Calculated properties

Crystal & Space group & Method & Remark & Result \\
\hline
Cu2MoO5 & C2/m & r²SCAN+U & the magnetic order is undecided & maximum local magnetic moment 0.70 μB; saturation magnetization 0.11 T; FM stabilisation energy against the most favourable competing order -6 meV per magnetic atom \\
HfCoGa & P-62m & r2SCAN & the magnetic order is undecided & maximum local magnetic moment 0.90 μB; saturation magnetization 0.07 T; modulus of the electron spin polarization P(E_F) 0.00 %; FM stabilisation energy against the most favourable competing order -19 meV per magnetic atom \\